DFT results

* Sr₈Sb₅I in I-4, No. 82: r²SCAN+rVV10 in-plane electron effective mass m*ab 1.7 m₀, electron effective mass me* along the c direction 0.86 m₀
* CsRbGeO2Se in C2/m: HSE06 calculated min. direct gap 3.85 eV, calculated Eg (with SOC) 3.80 eV
* Ag₂ZnO₄ in I4₁/a, No. 88: r2SCAN band gap pressure coefficient 7.4 meV/GPa, calculated band gap volume deformation potential -0.79 eV, calculated dE_g^dir/d ln V -1.72 eV, modulus of hydrostatic compression 108 GPa
* CsLiAm2O4 in Cmcm: r2SCAN ωp 0.34 eV, Fermi velocity vF (rms) 0.74 ×10⁵ m/s, ρλ 345 ×10⁻¹⁶ Ω m², minimum plasma energy ħω_p 0.30 eV, highest plasma frequency ωp in any direction 0.40 eV, ρ × λ (best axis) 312 ×10⁻¹⁶ Ω m²
* RaNH in I4mm, No. 107: r2SCAN atomic volume 19 Å3/atom
* NiPd₃ in Pnnm, No. 58: r2SCAN minimum Ni–Pd interatomic distance 2.61 Å
* Rb2LaAcSe4 in P2/m: r²SCAN+rVV10 energy separation ΔE to the next valence band 0.00 eV
* strontium hafnate in Cmcm, No. 63: r2SCAN energy separation ΔE to the next valence band 0.01 eV